| formula | case | method | remark | E_seg relative to an interstitial site in bulk Cu (negative if bound) [eV] |
|---|---|---|---|---|
| N solute at the Σ9 (111)/(-1-15)[1-10] asymmetric tilt GB in fcc Cu | energetically preferred interstitial position, 1.00 nm² of boundary area per solute atom | r2SCAN | this method missed its lab check | -0.51 |